Within a mean-field microkinetic model on r2SCAN+rVV10//rev-vdW-DF2 (worse than guessing on published processes), thermal ALD of Ru on Ru(0001) using Ru(CO)5 and (CH3)2NNH2 (doses: 10 Pa for 2 s then 100 Pa for 10 s, with 5 s purges) (remark: this model missed its lab check; the model has no sink for the precursor's carbon, so any that stays limits growth; unlimited, CVD-like growth from an endless supply of gas, with solid C favoured) is found to have a net Ru growth per cycle (200 °C) of 190 atoms/nm², a net Ru growth per cycle (300 °C) of 25000 atoms/nm² and a net Ru growth per cycle (400 °C) of 130000 atoms/nm².